Calculated properties

Task: estimate the r²SCAN result for Pt2NiGe (P4/mmm).
Answer: Curie–Weiss temperature -4.6 K and maximum magnon propagation speed 110 km/s

Task: estimate the r²SCAN result for Ba1 O8 Os1 P2 (C2/m).
Answer: EFG tensor eigenvalue V$_{zz}$ for Os -39.7 ×10²¹ V/m² and asymmetry parameter of the electric field gradient at Os 0.38

Q: What does r²SCAN give for the 197Au Mössbauer parameters of Ag2 Au1 Cu1 (P4/nmm)?
A: The nuclear quadrupole splitting of Au is 0.11 mm/s.

Task: estimate the r2SCAN+rVV10 shifted to the HSE06 gap result for Br2 O1 Os1 (Immm).
Answer: calculated absorption edge offset above E$_{g}$ 0.10 eV

Task: estimate the r2SCAN+rVV10 result for Au2 K1 Sb2 U1 (P$\bar{3}$m1).
Answer: Au quadrupolar coupling constant C$_{Q}$ (absolute value) 428 MHz and position of the highest-frequency peak in the gold NQR spectrum 214 MHz

Q: What does HSE give for Zr on Sc's site in SrCuScSe3 (P21/m) (remark: further charges may be stable)?
A: The transition level ε(+/0) measured from the VBM is 1.07 eV and the transition level ε(+/0) measured down from the CBM is 0.24 eV.

Q: What does r²SCAN give for Ba3 O12 Ta4 (Im$\bar{3}$m)?
A: The CIE 1976 lightness is 17, the CIE 1976 a* coordinate is 15, the CIE b* is -22 and the CIELAB chroma C* is 27.

Q: What does r2SCAN + SOC give for n-type carriers in Bi2 Ca1 O4 (C2/c)?
A: The Seebeck coefficient S at T = 300 K and doping concentration 1e+21 cm⁻³ is -59 μV/K.

Q: What does r2SCAN + SOC give for Ni5Ir (P-62m)?
A: The magnetic anisotropy energy density is -13.5 MJ/m³ and the MCA energy is -0.95 meV per magnetic atom.

Q: What does r²SCAN give for the 197Au Mössbauer parameters of Al1 Au1 Er1 (Pnma)?
A: The nuclear quadrupole splitting of Au is 1.37 mm/s, the EFG tensor eigenvalue V$_{zz}$ for Au is 12.0 ×10²¹ V/m² and the asymmetry parameter of the electric field gradient at Au is 0.69.

Task: estimate the G0W0 and the Bethe-Salpeter equation, for the lowest exciton, which may be dark or indirect result for Ba2 O11 Te2 V2 (P2$_{1}$/m) (on the r2SCAN structure).
Answer: calculated optical gap 3.50 eV

Q: What does r²SCAN give for BiAlRhO6 (P-31c)?
A: The T$_{Curie}$ is 119 K, the spin-wave stiffness is 211 meV Å² and the A$_{exch}$ is 0.86 pJ/m.

Q: What does r²SCAN give for the 189Os Mössbauer parameters of In1 Os1 Pb1 Th2 (P2$_{1}$/m)?
A: The e²qQ for Os is -27.42 mm/s, the EFG tensor eigenvalue V$_{zz}$ for Os is -38.5 ×10²¹ V/m² and the asymmetry parameter of the electric field gradient at Os is 0.65.

Task: estimate the DD-RSH-CAM result for Cr incorporated on the Ga sublattice in Ag2 Ga1 In1 S4 (I$\bar{4}$).
Answer: transition level ε(+/0) measured from the VBM 0.15 eV, transition level ε(+/0) measured down from the CBM 2.20 eV, transition level ε(0/-) measured from the VBM 1.47 eV and transition level ε(0/-) measured down from the CBM 0.88 eV

Task: estimate the r2SCAN + SOC result for Ga8 Mn1 Y2 (P4/mmm).
Answer: Mn orbital magnetic moment (spin quantization axis along c) 0.009 μB and m$_{L}$(Mn) with spins along the a direction 0.013 μB

Q: What does r2SCAN + SOC give for Mn3 Pd12 Sn1 (P4/mmm)?
A: The magnetic anisotropy energy density is -0.20 MJ/m³ and the MCA energy is -0.10 meV per magnetic atom.

Q: What does r²SCAN give for Cu1 Nd2 O14 S2 Te2 (P$\bar{1}$) (at 300 K)?
A: The lattice heat conductivity is 2.4 W m⁻¹ K⁻¹, the isotopically pure lattice thermal conductivity is 2.4 W m⁻¹ K⁻¹, the κ$_{lat}$ (grain size 100 nm) is 1.9 W m⁻¹ K⁻¹, the lattice thermal diffusivity is 1.2 mm²/s and the heat-capacity-weighted anharmonic phonon linewidth as a percentage of frequency is 2.0.

Task: estimate the r2SCAN + SOC result for Pt1 Rh1 Ta1 V1 (Pmmm).
Answer: magnetic anisotropy energy density 0.15 MJ/m³ and MCA energy 0.056 meV per magnetic atom

Q: What does r2SCAN+rVV10 give for S1 Te1 (P1)?
A: The rms atomic displacement of tellurium per Cartesian direction at 298 K is 0.134 Å and the rms atomic displacement of sulfur per Cartesian direction at 298 K is 0.145 Å.

Task: estimate the r2SCAN+rVV10 with HSE06 band edges result for the tetragonal Pb$_{2}$ZrTiO$_{6}$(100) [perovskite (110)]/cubic BAs(110) interface (remark: this method missed its lab check).
Answer: barrier height for electrons going from BAs to Pb$_{2}$ZrTiO$_{6}$ -1.20 eV

Task: estimate the r²SCAN result for Au1 In3 Ti12 (P4/mmm).
Answer: EFG tensor eigenvalue V$_{zz}$ for Au 2.34 ×10²¹ V/m², asymmetry parameter of the electric field gradient at Au 0.00, Au quadrupolar coupling constant C$_{Q}$ (absolute value) 30.9 MHz and position of the highest-frequency peak in the gold NQR spectrum 15.5 MHz

Task: estimate the r²SCAN result for hexagonal perovskite Ba$_{3}$ZnIr$_{2}$O$_{9}$.
Answer: absolute local spin moment on Ir including SOC 0.31 μB

Task: estimate the r2SCAN+U result for Rb2MgCrF6 (I4/mmm).
Answer: effective mass of holes in the a–b plane 42 m0 and c-axis hole effective mass 15 m0

Q: What does r2SCAN + SOC give for Ba3 Fe2 O9 Rh1 (P$\bar{3}$m1)?
A: The Fe orbital magnetic moment (spin quantization axis along c) is 0.020 μB, the Rh orbital magnetic moment (spin quantization axis along c) is 0.023 μB, the m$_{L}$(Fe) with spins along the a direction is 0.019 μB and the m$_{L}$(Rh) with spins along the a direction is 0.023 μB.